Computed values

We ran transition-state theory on r2SCAN+rVV10 (no better than guessing on published processes) on the initial uptake of bis(N,N'-diisopropylacetamidinato)cobalt with no inhibitor on Cu(111) (clean) vs. a-SiO$_2$ (4.1 OH nm⁻²) (precursor pressure of 10 Pa) (remark: this method missed its lab check on sticking probabilities; first steps on ideal surfaces, not a film's selectivity; one patch of a glass that a learned potential made; the slab has a lower form; this approach missed its lab check on selectivity; uptake on Cu(111) may be too high; uptake on SiO2 is rough) and found that its log10 of the uptake rate on Cu(111) over that on SiO2 (150 °C) is 2.3, its log10 of the uptake rate on Cu(111) over that on SiO2 (250 °C) is 3.1 and its log10 of the uptake rate on Cu(111) over that on SiO2 (350 °C) is 4.3.